Calculations on NaMnAs (#129) with LDA yield a net spin moment of 0.00 Bohr magnetons per atom.